DFT results

1. orthorhombic Cu6Mg6Y [Immm]: r²SCAN n(Y 4d) per atom summed over filled states 2.7, occupied Y 4d band centre relative to EF -1.75 eV, n(Cu 3d) per atom summed over filled states 9.8, occupied Cu 3d band centre relative to EF -3.09 eV
2. rhombohedral Br12La7Sb [R-3]: r²SCAN+rVV10 n(Sb 5p) per atom summed over filled states 3.4, occupied Sb 5p band centre relative to EF -2.79 eV, n(Br 4p) per atom summed over filled states 5.3, occupied Br 4p band centre relative to EF -5.10 eV
3. monoclinic AsHfKO5 [C2/c]: r²SCAN n(As 4p) per atom summed over filled states 1.2, centre of gravity of the occupied As 4p states with respect to the top of the valence band -5.25 eV, n(O 2p) per atom summed over filled states 5.0, centre of gravity of the occupied O 2p states with respect to the top of the valence band -2.48 eV
4. Ba2BiSb2 [Immm]: r²SCAN+rVV10 n(Ba 5p) per atom summed over filled states 6.0, occupied Ba 5p band centre relative to EF -13.83 eV, n(Bi 6s) per atom summed over filled states 1.9, occupied Bi 6s band centre relative to EF -10.73 eV, n(Bi 6p) per atom summed over filled states 3.7, occupied Bi 6p band centre relative to EF -2.28 eV
5. monoclinic As2O7Zn2 [C2/c]: r²SCAN n(Zn 3d) per atom summed over filled states 9.9, centre of gravity of the occupied Zn 3d states with respect to the top of the valence band -4.04 eV, n(As 4s) per atom summed over filled states 0.5, centre of gravity of the occupied As 4s states with respect to the top of the valence band -9.29 eV, n(As 4p) per atom summed over filled states 1.2, centre of gravity of the occupied As 4p states with respect to the top of the valence band -5.25 eV
6. monoclinic La4S4Te3 [C2/m]: r²SCAN+rVV10 n(La 5d) per atom summed over filled states 1.8, n(La 4f) per atom summed over filled states 0.2, centre of gravity of the occupied La 4f states with respect to the top of the valence band -1.18 eV, n(Te 5s) per atom summed over filled states 1.8, centre of gravity of the occupied Te 5s states with respect to the top of the valence band -9.81 eV, n(Te 5p) per atom summed over filled states 4.4
7. trigonal I6KTlU [P-31c]: r²SCAN+U n(U 5f) per atom summed over filled states 2.8, centre of gravity of the occupied U 5f states with respect to the top of the valence band -0.89 eV, n(I 5p) per atom summed over filled states 5.3, centre of gravity of the occupied I 5p states with respect to the top of the valence band -1.34 eV
8. GaGeI3 [Cmcm]: r²SCAN+rVV10 n(Ga 4s) per atom summed over filled states 2.0, centre of gravity of the occupied Ga 4s states with respect to the top of the valence band -3.71 eV, n(Ga 4p) per atom summed over filled states 1.1, n(Ge 4s) per atom summed over filled states 2.0, centre of gravity of the occupied Ge 4s states with respect to the top of the valence band -6.76 eV, n(Ge 4p) per atom summed over filled states 1.9
9. monoclinic C6Cl2N2S2Se2 [P21/c]: r²SCAN+rVV10 n(S 3p) per atom summed over filled states 3.9, centre of gravity of the occupied S 3p states with respect to the top of the valence band -4.27 eV, n(Cl 3p) per atom summed over filled states 5.0, centre of gravity of the occupied Cl 3p states with respect to the top of the valence band -4.70 eV
10. tetragonal CuPtSn2Y [I-4m2]: r²SCAN n(Sn 5s) per atom summed over filled states 1.4, occupied Sn 5s band centre relative to EF -8.26 eV, n(Sn 5p) per atom summed over filled states 3.0, occupied Sn 5p band centre relative to EF -3.45 eV
11. monoclinic Ca3Fe2Ge4 [C2/m]: r²SCAN n(Fe 3d) per atom summed over filled states 6.7, occupied Fe 3d band centre relative to EF -2.81 eV, n(Ge 4s) per atom summed over filled states 1.6, occupied Ge 4s band centre relative to EF -8.64 eV, n(Ge 4p) per atom summed over filled states 3.5, occupied Ge 4p band centre relative to EF -2.60 eV
12. Zr2Ga2Al [Fdd2]: r²SCAN n(Al 3p) per atom summed over filled states 2.2, occupied Al 3p band centre relative to EF -3.29 eV
13. tetragonal Ca2GeNi4Si3 [P-4m2]: r²SCAN n(Si 3p) per atom summed over filled states 3.3, occupied Si 3p band centre relative to EF -3.35 eV
14. monoclinic C4H12Cl2FeO4 [P21/c]: r²SCAN+rVV10 n(Fe 3d) per atom summed over filled states 6.2, centre of gravity of the occupied Fe 3d states with respect to the top of the valence band -3.05 eV, n(H 1s) per atom summed over filled states 0.6, centre of gravity of the occupied H 1s states with respect to the top of the valence band -7.55 eV, n(C 2p) per atom summed over filled states 2.7, centre of gravity of the occupied C 2p states with respect to the top of the valence band -7.28 eV
15. orthorhombic As4Ba2Ir3 [Fmmm]: r²SCAN n(Ba 5p) per atom summed over filled states 6.0, occupied Ba 5p band centre relative to EF -14.19 eV, n(Ir 5d) per atom summed over filled states 8.0, occupied Ir 5d band centre relative to EF -3.53 eV, n(As 4s) per atom summed over filled states 1.8, occupied As 4s band centre relative to EF -11.49 eV
16. cubic Ba4CaO12Sn3 [Im-3m]: r²SCAN n(O 2p) per atom summed over filled states 5.1, occupied O 2p band centre relative to EF -1.47 eV
17. monoclinic F4GaTl [C2/c]: r²SCAN n(Ga 4p) per atom summed over filled states 0.6, centre of gravity of the occupied Ga 4p states with respect to the top of the valence band -4.29 eV, n(F 2p) per atom summed over filled states 5.6, centre of gravity of the occupied F 2p states with respect to the top of the valence band -2.79 eV
18. orthorhombic BaCuMg4 [Pmma]: r²SCAN n(Ba 5p) per atom summed over filled states 6.0, occupied Ba 5p band centre relative to EF -13.99 eV, n(Cu 3d) per atom summed over filled states 9.9, occupied Cu 3d band centre relative to EF -3.13 eV
19. Y4AuSeS2 [P2/m]: r²SCAN n(Y 4d) per atom summed over filled states 2.2, occupied Y 4d band centre relative to EF -3.19 eV, n(Au 5d) per atom summed over filled states 9.5, occupied Au 5d band centre relative to EF -5.33 eV, n(Se 4p) per atom summed over filled states 4.6, occupied Se 4p band centre relative to EF -4.69 eV
20. Ca6Pd2Au [Immm]: r²SCAN n(Pd 4d) per atom summed over filled states 9.7, occupied Pd 4d band centre relative to EF -3.04 eV, n(Au 5d) per atom summed over filled states 9.9, occupied Au 5d band centre relative to EF -4.45 eV
21. tetragonal Cu4La5Mg [P4/mmm]: r²SCAN n(La 5d) per atom summed over filled states 2.4, occupied La 5d band centre relative to EF -1.74 eV, n(La 4f) per atom summed over filled states 0.2, occupied La 4f band centre relative to EF -1.32 eV, n(Cu 3d) per atom summed over filled states 9.7, occupied Cu 3d band centre relative to EF -3.04 eV
22. Ni8Au [I4/mmm]: r²SCAN n(Ni 3d) per atom summed over filled states 8.8, occupied Ni 3d band centre relative to EF -2.26 eV, n(Au 5d) per atom summed over filled states 9.6, occupied Au 5d band centre relative to EF -5.56 eV
23. hexagonal B2Lu3Ni7 [P63/mmc]: r²SCAN n(B 2p) per atom summed over filled states 2.7, occupied B 2p band centre relative to EF -4.56 eV
24. AcIrAsO [P4/nmm]: r²SCAN n(Ac 6d) per atom summed over filled states 1.3, occupied Ac 6d band centre relative to EF -4.38 eV, n(Ac 5f) per atom summed over filled states 0.4, occupied Ac 5f band centre relative to EF -3.82 eV, n(Ir 5d) per atom summed over filled states 7.8, occupied Ir 5d band centre relative to EF -3.75 eV
25. trigonal Ag3C6FeN6 [P-31m]: r²SCAN n(Ag 4d) per atom summed over filled states 9.7, centre of gravity of the occupied Ag 4d states with respect to the top of the valence band -2.36 eV, n(Fe 3d) per atom summed over filled states 6.6, centre of gravity of the occupied Fe 3d states with respect to the top of the valence band -2.41 eV, n(C 2p) per atom summed over filled states 2.4, centre of gravity of the occupied C 2p states with respect to the top of the valence band -3.64 eV
26. rhombohedral PdPtYZn [R3m]: r²SCAN n(Y 4d) per atom summed over filled states 2.0, occupied Y 4d band centre relative to EF -2.77 eV, n(Pd 4d) per atom summed over filled states 9.4, occupied Pd 4d band centre relative to EF -3.12 eV, n(Pt 5d) per atom summed over filled states 9.2, occupied Pt 5d band centre relative to EF -3.30 eV
27. cubic MnPdZn2 [Fm-3m]: r²SCAN n(Mn 3d) per atom summed over filled states 5.7, occupied Mn 3d band centre relative to EF -3.23 eV, n(Pd 4d) per atom summed over filled states 9.5, occupied Pd 4d band centre relative to EF -3.50 eV, n(Zn 3d) per atom summed over filled states 10, occupied Zn 3d band centre relative to EF -7.57 eV
28. AuAsF6 [C2/c]: r²SCAN n(Au 5d) per atom summed over filled states 9.7, centre of gravity of the occupied Au 5d states with respect to the top of the valence band -0.71 eV, n(As 4s) per atom summed over filled states 0.6, centre of gravity of the occupied As 4s states with respect to the top of the valence band -11.25 eV, n(As 4p) per atom summed over filled states 0.9, centre of gravity of the occupied As 4p states with respect to the top of the valence band -7.46 eV
29. Mg2Co5GeB2 [P4/mbm]: r²SCAN n(Co 3d) per atom summed over filled states 8.0, occupied Co 3d band centre relative to EF -1.89 eV, n(Ge 4s) per atom summed over filled states 1.4, occupied Ge 4s band centre relative to EF -9.82 eV, n(Ge 4p) per atom summed over filled states 3.2, occupied Ge 4p band centre relative to EF -4.42 eV
30. orthorhombic MnRhSe3Tl [Cmcm]: r²SCAN n(Tl 6s) per atom summed over filled states 1.9, centre of gravity of the occupied Tl 6s states with respect to the top of the valence band -5.14 eV, n(Tl 6p) per atom summed over filled states 1.0, n(Mn 3d) per atom summed over filled states 5.4, centre of gravity of the occupied Mn 3d states with respect to the top of the valence band -2.78 eV, n(Rh 4d) per atom summed over filled states 8.0
31. monoclinic Rb2Se3Te2 [C2/m]: r²SCAN+rVV10 n(Se 4p) per atom summed over filled states 4.7, occupied Se 4p band centre relative to EF -2.48 eV
32. monoclinic AuSi [C2/m]: r²SCAN n(Au 5d) per atom summed over filled states 9.6, occupied Au 5d band centre relative to EF -5.39 eV, n(Si 3p) per atom summed over filled states 2.9, occupied Si 3p band centre relative to EF -4.21 eV